compound	system	method	remark	result
amorphous InGaZnO4 (a-InGaZnO4)	O atom (bonded to 1 In, 2 Ga and 1 Zn; 3.15 Å from the defect) at interstitial H (charge -1; as a hydroxyl; nearest metals Zn at 2.3 Å, Ga at 2.5 Å, Zn at 2.8 Å, Ga at 2.9 Å and Ga at 3.2 Å)	r²SCAN	such values missed their lab check; a learned potential made the glass; it may ionize in a larger cell; metals trap two of the electrons, and in HSE06 such forms are almost never as stable as charge +1; includes a lasting rearrangement of the glass	¹⁷O NMR quadrupolar coupling parameter C_Q 3.53 MHz; η (EFG) 0.54
amorphous Ga-Zn-O with Ga:Zn = 1:1	O atom (bonded to 1 Ga and 2 Zn; 3.74 Å from the defect) at interstitial H (charge -1; as a hydroxyl; nearest metals Ga at 2.4 Å, Zn at 2.4 Å, Ga at 2.7 Å, Ga at 2.8 Å and Ga at 2.8 Å)	LAK on r²SCAN geometries	such values missed their lab check; a learned potential made the glass; metals trap two of the electrons, and in HSE06 such forms are almost never as stable as charge +1; includes a lasting rearrangement of the glass	¹⁷O NMR quadrupolar coupling parameter C_Q 4.57 MHz
amorphous In-Ga-Zn-O (In:Ga:Zn = 10:1:1)	O atom (bonded to 4 In at 2.09 to 2.22 Å), no defects, quench #4	r²SCAN with semicore states	such values missed their lab check; a learned potential made the glass	¹⁷O NMR quadrupolar coupling parameter C_Q -2.08 MHz
amorphous In-Ga-Zn-O (In:Ga:Zn = 4:2:3)	O atom (bonded to 2 In and 2 Zn; 3.25 Å from the defect) at interstitial H (charge +1; as a hydroxyl; nearest metals Zn at 2.4 Å, In at 2.5 Å, Zn at 2.5 Å, In at 2.6 Å and In at 2.6 Å)	r²SCAN	such values missed their lab check; a learned potential made the glass	¹⁷O NMR quadrupolar coupling parameter C_Q 2.80 MHz; η (EFG) 0.71
amorphous In-Ga-Zn-O (In:Ga:Zn = 1:1:2)	O atom (bonded to 1 Ga and 2 Zn; 3.05 Å from the defect) at an O vacancy holding two H (charge 0; as two H on metals; the missing O was bonded to 2 In and 2 Zn; nearest metals Zn at 1.8 Å, In at 2.2 Å, In at 2.4 Å, Zn at 3.0 Å and Ga at 3.4 Å)	LAK on r²SCAN geometries	such values missed their lab check; a learned potential made the glass	¹⁷O NMR quadrupolar coupling parameter C_Q 3.33 MHz
amorphous In2O3	O atom (bonded to 4 In at 2.10 to 2.21 Å), defect-free, quenched sample 1	r²SCAN	such values missed their lab check; a learned potential made the glass	¹⁷O NMR quadrupolar coupling parameter C_Q 2.09 MHz; η (EFG) 0.43
amorphous In-Ga-Zn oxide (In:Ga:Zn = 5:1:3)	O atom (bonded to 2 In and 2 Zn; 2.71 Å from the defect) at an O vacancy (charge +2; the missing O was bonded to 3 In and 1 Zn; nearest metals In at 2.3 Å, In at 2.7 Å, Zn at 2.7 Å, In at 2.8 Å and In at 3.4 Å)	HSE06 on r²SCAN geometries	such values missed their lab check; a learned potential made the glass; includes a lasting rearrangement of the glass; the sign means little, as η is near 1	¹⁷O NMR quadrupolar coupling parameter C_Q 2.07 MHz
amorphous In-Ga-Zn-O (In:Ga:Zn = 3:1:2)	O atom (bonded to 2 In and 1 Zn; to 2 In and 2 Zn without the defect; 2.79 Å from the defect) at an O vacancy holding one H (charge -1; as H on metal; the missing O was bonded to 2 In and 2 Zn; nearest metals In at 1.3 Å, In at 1.7 Å, In at 2.8 Å, Zn at 3.8 Å and Ga at 3.8 Å)	r²SCAN	such values missed their lab check; a learned potential made the glass; metals trap two of the electrons, and in HSE06 such forms are almost never as stable as charge +1	¹⁷O NMR quadrupolar coupling parameter C_Q 5.26 MHz; η (EFG) 0.52
amorphous In-Ga-Zn-O (In:Ga:Zn = 5:1:6)	O atom (neighbours Zn at 1.95 Å (which has 4 O), Zn at 1.97 Å (4 O), In at 2.03 Å (5 O); 2.95 Å from the defect) at an O vacancy holding one H (charge -1; as H on metal; the missing O was bonded to 1 In, 1 Ga and 1 Zn; nearest metals Ga at 1.6 Å, In at 2.2 Å, Zn at 2.9 Å, In at 3.3 Å and In at 3.5 Å)	HSE06 on r²SCAN geometries	such values missed their lab check; a learned potential made the glass; it may ionize in a larger cell; metals trap two of the electrons, and in HSE06 such forms are almost never as stable as charge +1; the sign means little, as η is near 1	¹⁷O NMR quadrupolar coupling parameter C_Q 4.83 MHz; η (EFG) 0.96
amorphous In-Ga-Zn-O (In:Ga:Zn = 3:1:1)	O atom (bonded to 3 In and 1 Ga; to 2 In and 1 Ga without the defect; 3.89 Å from the defect) at an O vacancy (charge +2; the missing O was bonded to 2 In and 2 Zn; nearest metals Zn at 2.2 Å, Zn at 2.7 Å, In at 2.9 Å, Ga at 3.1 Å and Ga at 3.1 Å)	LAK on r²SCAN geometries	such values missed their lab check; a learned potential made the glass	¹⁷O NMR quadrupolar coupling parameter C_Q 2.75 MHz